LuGe₂TaO₈ (I-4, tetragonal), neutral missing oxygen atom (site 2 of 2), 24 atoms per supercell | HSE12 | calculated maximum gap around the Fermi energy 3.793 eV | calculated electronic gap between occupied and empty levels 3.793 eV